Calculated properties

compound  symmetry  case  method  result
rhombohedral ordered Mg₀.₅Hg₀.₅O  R3̄m  (011̄2) face  DFT (r2SCAN)  ionisation energy 6.08 eV
V3MoRu2  P-3m1  -  DFT (r2SCAN)  total magnetic moment per atom 0.00 Bohr magnetons per atom